Crystal; Case; Method; Remark; Internal electric field along the film normal (positive along the polarization) [MV/cm]
short-circuited TiN(111)/Al0.67Sc0.33N(0001)/TiN(111) capacitor with a wurtzite film and Ti-terminated electrodes; 8 cation planes thick, ordered alloy with zigzag chains of the rarer cation, rock-salt TiN strained to fit the film, abrupt single-domain model, with 1/3 H added for each outermost cation at its top interface, polarized toward the top interface; r2SCAN+rVV10; "not checked against measurements; the electrode is strained by up to 5.6%"; 4.3
shorted capacitor of wurtzite Al0.67Sc0.33N (0001) on Pt(111) and under Nb-ended NbN(111); 8 cation planes thick, ordered alloy with zigzag chains of the rarer cation, fcc Pt and rock-salt NbN strained to fit the film, abrupt single-domain model, polarized toward the top interface; LDA on r2SCAN+rVV10 geometries; "not checked against measurements; the top electrode is strained by up to 5.0%; a band edge is near the Fermi level in r2SCAN+rVV10, so carriers may spill into the film"; -7.2
shorted capacitor of wurtzite Al0.67Sc0.33N (0001) on Mo(110) and under Ti-ended TiN(111); 8 cation planes thick, ordered alloy with zigzag chains of the rarer cation, bcc Mo and rock-salt TiN strained to fit the film, abrupt single-domain model, polarized toward the top interface; PBEsol on r2SCAN+rVV10 geometries; "not checked against measurements; the top electrode is strained by up to 5.6%"; 3.6
ferroelectric orthorhombic (Pca2_1) ZrO2(001) sandwiched between NiAl(110) electrodes under short-circuit conditions; monodomain ferroelectric 8 cation layers thick, CsCl-phase NiAl strained to be commensurate with it, sharp interfaces, zero of polarization at cubic fluorite; RPBE on r2SCAN+rVV10 geometries; "not checked against measurements; the electrode is strained by up to 7.8%; an electrode reconstructed"; -1.1
orthorhombic (Pca2_1) Hf0.5Zr0.5O2(001) ferroelectric capacitor with Ti-terminated TiN(111) electrodes at zero bias; 8 cation planes thick, ordered alloy, rock-salt TiN strained to fit the film, single domain, polarization counted from cubic fluorite, with Ge in place of all the outermost cations at its top interface, polarized away from the top interface; LDA on r2SCAN+rVV10 geometries; "not checked against measurements; an interface reacted; the film became distorted at an interface"; -10.1
Pca2_1 Hf0.5Zr0.5O2(111) ferroelectric capacitor with Pt(111) electrodes under short-circuit boundary conditions; 6 cation planes thick, ordered alloy, fcc Pt strained to fit the film, abrupt single-domain model, polarization counted from cubic fluorite, with 1/2 O removed for each outermost cation at its top interface, polarized away from the top interface; PBEsol on r2SCAN+rVV10 geometries; not checked against measurements; 1.4
zero-bias MIM junction of FE Hf0.5Zr0.5O2(001) (Pca2_1) with Mo(111) on both sides; 8 cation layers thick, ordered alloy, bcc Mo strained to match the film, abrupt interfaces, single domain, polarization referenced to cubic fluorite; LDA on r2SCAN+rVV10 geometries; "not checked against measurements; the electrode is strained by up to 6.3%; an electrode reconstructed"; 5.8
zero-bias MIM junction of FE Hf0.5Zr0.5O2(001) (Pca2_1) with Ir(110) on both sides; single-domain ordered-alloy film of 8 cation layers, abrupt interfaces, fcc-Ir coherently strained to the film, cubic fluorite as the polarization reference; RPBE on r2SCAN+rVV10 geometries; not checked against measurements; 2.1
a shorted capacitor of tetragonal (P4mm) BaTiO3 (001) on SrO-ended SrRuO3(001) and under Ag(001); 17 cation planes thick, ending in TiO2, cubic perovskite SrRuO3 and fcc Ag strained to fit the film, abrupt single-domain model, polarized away from the top interface; PBEsol on r2SCAN+rVV10 geometries; "not checked against measurements; sensitive to spin; carriers spilled into the film in r2SCAN+rVV10, so barriers and fields reflect a pinned band edge, not the interface"; 0.2
(0001)-oriented wurtzite Al0.75Y0.25N between shorted (111)-oriented nickel electrodes; monodomain ferroelectric 8 cation layers thick, fcc Ni strained to be commensurate with it, less abundant cation ordered into zigzag chains, sharp interfaces; PBEsol on r2SCAN+rVV10 geometries; not checked against measurements; 2.1
orthorhombic (Pca2_1) ZrO2(001) ferroelectric capacitor with Ti-terminated TiN(111) electrodes at zero bias; 8 cation planes thick, rock-salt TiN strained to fit the film, abrupt single-domain model, polarization counted from cubic fluorite, with 1/2 O added for each outermost cation at its top interface, polarized away from the top interface; RPBE on r2SCAN+rVV10 geometries; "not checked against measurements; a band edge is near the Fermi level in r2SCAN+rVV10, so carriers may spill into the film"; -1.6
orthorhombic (Pca2_1) HfO2(001) ferroelectric capacitor with Ti-terminated TiN(111) electrodes at zero bias; 8 cation planes thick, rock-salt TiN strained to fit the film, abrupt single-domain model, polarization counted from cubic fluorite, with 1/2 F added for each outermost cation at its top interface, polarized toward the top interface; RPBE on r2SCAN+rVV10 geometries; not checked against measurements; -1.4
zero-bias MIM junction of FE Hf0.5Zr0.5O2(001) (Pca2_1) with W(110) on both sides; 8 cation planes thick, ordered alloy, bcc W strained to fit the film, single domain, polarization counted from cubic fluorite, with Ga in place of all the outermost cations and 1/2 O removed for each outermost cation at its top interface, polarized away from the top interface; LDA on r2SCAN+rVV10 geometries; "not checked against measurements; an interface reacted"; -4.7
ferroelectric orthorhombic (Pca2_1) ZrO2(001) sandwiched between RuAl(110) electrodes under short-circuit conditions; monodomain ferroelectric 8 cation layers thick, CsCl-phase RuAl strained to be commensurate with it, sharp interfaces, zero of polarization at cubic fluorite; PBEsol on r2SCAN+rVV10 geometries; not checked against measurements; 2.2
Pca2_1 ZrO2(111) ferroelectric capacitor with Ag(111) electrodes under short-circuit boundary conditions; 6 cation layers thick, fcc Ag strained to match the film, abrupt interfaces, single domain, polarization referenced to cubic fluorite; LDA on r2SCAN+rVV10 geometries; "not checked against measurements; the electrode is strained by up to 6.2%"; -3.2
a shorted capacitor of wurtzite Al0.75Y0.25N (0001) between Ta-ended TaC(111) electrodes; 8 cation planes thick, ordered alloy with zigzag chains of the rarer cation, rock-salt TaC strained to fit the film, abrupt single-domain model; RPBE on r2SCAN+rVV10 geometries; "not checked against measurements; the electrode is strained by up to 6.2%"; 1.5